Simulation summary

bare Pt(111), surface Pt atom (bonded to 9 Pt, and to Al of the adsorbate; level with the adsorbate-free surface's top heavy atom; one of 3 alike) beside reacted AlEt3 (split into C2H5Al (on Pt) and 2 × C2H5 (on Pt)), coverage 0.94 per nm²
functional: r2SCAN+rVV10
remark: other products may be lower
shortest Pt–Pt bond: 2.73 Å
longest Pt–Pt bond: 2.88 Å
platinum–aluminum bond distance to the adsorbate: 2.44 Å